Formula, Symmetry, Theory, Result
Ba4BiSbN, I4mm, r2SCAN+rVV10, "electrons per atom (filled shells, Ba 5p) 6.0; band centre from the Fermi level (filled shells, Ba 5p) -13.08 eV; electrons per atom (filled shells, Bi 6s) 1.8; band centre from the Fermi level (filled shells, Bi 6s) -9.23 eV; electrons per atom (filled shells, Bi 6p) 4.7; band centre from the Fermi level (filled shells, Bi 6p) -0.66 eV"
TiV5, C2/m, r2SCAN, "electrons per atom (filled shells, Ti 3d) 3.0; band centre from the Fermi level (filled shells, Ti 3d) -1.50 eV; electrons per atom (filled shells, V 3d) 4.0; band centre from the Fermi level (filled shells, V 3d) -1.51 eV"
V4O7F5, P1, r2SCAN+U, "electrons per atom (filled shells, V 3d) 2.8; band centre from the valence band top (filled shells, V 3d) -4.34 eV; electrons per atom (filled shells, O 2p) 4.6; band centre from the valence band top (filled shells, O 2p) -3.38 eV; electrons per atom (filled shells, F 2p) 5.6; band centre from the valence band top (filled shells, F 2p) -5.07 eV"
NaFeCmWO6, P21, r2SCAN+U, "electrons per atom (filled shells, Fe 3d) 6.1; band centre from the valence band top (filled shells, Fe 3d) -3.48 eV; electrons per atom (filled shells, Cm 6d) 1.2; band centre from the valence band top (filled shells, Cm 6d) -4.52 eV; electrons per atom (filled shells, Cm 5f) 7.1; band centre from the valence band top (filled shells, Cm 5f) -1.83 eV"
HfTiPd2Cu2In2, P-4m2, r2SCAN, "electrons per atom (filled shells, Hf 5d) 3.1; band centre from the Fermi level (filled shells, Hf 5d) -2.64 eV; electrons per atom (filled shells, Ti 3d) 2.9; band centre from the Fermi level (filled shells, Ti 3d) -1.78 eV; electrons per atom (filled shells, Pd 4d) 9.2; band centre from the Fermi level (filled shells, Pd 4d) -3.71 eV"
Ba3TeO6, R-3, r2SCAN, "electrons per atom (filled shells, O 2p) 5.2; band centre from the valence band top (filled shells, O 2p) -1.61 eV"
La4NiGa3, Pmm2, r2SCAN, "electrons per atom (filled shells, La 5d) 2.1; band centre from the Fermi level (filled shells, La 5d) -1.46 eV; electrons per atom (filled shells, La 4f) 0.1; band centre from the Fermi level (filled shells, La 4f) -1.03 eV; electrons per atom (filled shells, Ni 3d) 8.8; band centre from the Fermi level (filled shells, Ni 3d) -1.78 eV"
BaPO3F, P21/c, r2SCAN, "electrons per atom (filled shells, Ba 5p) 6.0; band centre from the valence band top (filled shells, Ba 5p) -10.02 eV; electrons per atom (filled shells, P 3p) 1.1; band centre from the valence band top (filled shells, P 3p) -4.54 eV; electrons per atom (filled shells, O 2p) 5.1; band centre from the valence band top (filled shells, O 2p) -2.13 eV"
ZrNbCu2Si4, P4mm, r2SCAN, "electrons per atom (filled shells, Si 3p) 2.9; band centre from the Fermi level (filled shells, Si 3p) -3.70 eV"
KLiCeO3, P21/m, r2SCAN, "electrons per atom (filled shells, O 2p) 4.9; band centre from the valence band top (filled shells, O 2p) -1.12 eV"
C10H10AgF6N4PS, P21212, r2SCAN+rVV10, "electrons per atom (filled shells, Ag 4d) 9.9; band centre from the valence band top (filled shells, Ag 4d) -1.45 eV; electrons per atom (filled shells, C 2p) 2.6; band centre from the valence band top (filled shells, C 2p) -5.56 eV; electrons per atom (filled shells, P 3p) 0.8; band centre from the valence band top (filled shells, P 3p) -8.30 eV"
RbPaGeO5, C2/c, r2SCAN, "electrons per atom (filled shells, Ge 4s) 0.6; band centre from the valence band top (filled shells, Ge 4s) -6.71 eV; electrons per atom (filled shells, Ge 4p) 1.0; band centre from the valence band top (filled shells, Ge 4p) -3.48 eV; electrons per atom (filled shells, O 2p) 4.8; band centre from the valence band top (filled shells, O 2p) -1.79 eV"
Zr5GaSb3, P63/mcm, r2SCAN, "electrons per atom (filled shells, Zr 4d) 3.3; band centre from the Fermi level (filled shells, Zr 4d) -2.24 eV; electrons per atom (filled shells, Ga 4s) 1.1; band centre from the Fermi level (filled shells, Ga 4s) -6.89 eV; electrons per atom (filled shells, Ga 4p) 2.2; band centre from the Fermi level (filled shells, Ga 4p) -2.80 eV"
La2Ni2Ge3, Cmcm, r2SCAN, "electrons per atom (filled shells, La 5d) 2.3; band centre from the Fermi level (filled shells, La 5d) -2.64 eV; electrons per atom (filled shells, La 4f) 0.2; band centre from the Fermi level (filled shells, La 4f) -1.71 eV; electrons per atom (filled shells, Ni 3d) 8.9; band centre from the Fermi level (filled shells, Ni 3d) -1.66 eV"
YNi3Zn2, Cmmm, r2SCAN, "electrons per atom (filled shells, Y 4d) 2.4; band centre from the Fermi level (filled shells, Y 4d) -2.66 eV; electrons per atom (filled shells, Ni 3d) 9.0; band centre from the Fermi level (filled shells, Ni 3d) -1.80 eV; electrons per atom (filled shells, Zn 3d) 9.9; band centre from the Fermi level (filled shells, Zn 3d) -7.47 eV"
AgCuO2, C2, r2SCAN+U, "electrons per atom (filled shells, Ag 4d) 9.4; band centre from the valence band top (filled shells, Ag 4d) -3.97 eV; electrons per atom (filled shells, Cu 3d) 9.2; band centre from the valence band top (filled shells, Cu 3d) -4.31 eV; electrons per atom (filled shells, O 2p) 5.1; band centre from the valence band top (filled shells, O 2p) -4.02 eV"